DFT results

Task: estimate the MACE-MPA-0 (machine-learned potential) result for Al substituting for Pb in La2PbS4 (space group I-42d) (1 in 4).
Answer: substitution energy -0.53 eV

Q: What does DFT (PBEsol) give for the neutral N vacancy (V_N) (next to 5 Cr and 1 Zr) in Cr2ZrN3 (space group Fmmm) (24-atom cell)?
A: The density of states within about 0.4 eV of the Fermi level is 0.419 states/eV per atom, the spin polarisation near the Fermi level is -6.24 %, the net spin moment of the cell is 0.705 μB and the largest spin moment on one atom is 2.196 μB.

Q: What does DFT (PBEsol) give for substitutional Ni on the Ag site (Ni_Ag) (site 2 of 3) in Sn2Cu3Ag3 (space group Pm) (16.7% Ni)?
A: The density of states within about 0.4 eV of the Fermi level is 0.288 states/eV per atom.

Task: estimate the DFT (PBEsol) result for the (100) surface of TiBrCl (space group P4/nmm) (4.6 Å film).
Answer: largest spin moment on one atom 2.122 μB

Q: What does PBE+D3(BJ) give for a two-dimensional crystal of ordered Hf0.5Zr0.5S2 (space group C2/m) (2 layers)?
A: The electron affinity is 5.30 eV.

Task: estimate the AM05 result for the neutral Si vacancy (V_Si) in ordered Ge0.5Si0.5O2 (space group P2_1/c) (36-atom cell) (remark: doubtful: the moment doesn't fit the electron count, so bands are partly filled on this k-mesh).
Answer: theoretical widest gap near the Fermi level 2.896 eV and theoretical gap between filled and empty levels 0.000 eV

Task: estimate the DFT (PBEsol) result for WNbCsO6 (space group Imma).
Answer: density 5.990 g/cm³, mean distance to the nearest neighbour 2.060 Å, lattice constant a 7.305 Å, lattice constant b 7.375 Å, lattice constant c 10.41 Å and mean distance from Nb to its 6 nearest neighbours 1.973 Å

Q: What does r2SCAN meta-GGA give for Cs6OBrCl3 (space group R-3c) (remark: doubtful)?
A: The hole mass (harmonic mean over directions) is 5.652 m_e.

Task: estimate the DFT (PBEsol) result for a (100)-oriented Cu2Co surface (space group C2/m) (12.2 Å film).
Answer: surface energy 2.24 J/m2

Q: What does DFT-LDA give for W2InCuO8 (space group C2/c)?
A: The hole mass (harmonic mean over directions) is 1.710 m_e.

Task: estimate the DFT (PBEsol) result for a neutral Ir vacancy in IrPtSi2 (space group Pmc21) (32-atom cell).
Answer: mean outward shift of the defect site's first shell of neighbours -0.053 Å and largest shift of a host atom 0.133 Å

Q: What does DFT (PBEsol) give for a (100)-oriented CuNi surface (space group C2/m) (16.2 Å film)?
A: The work function is 5.18 eV.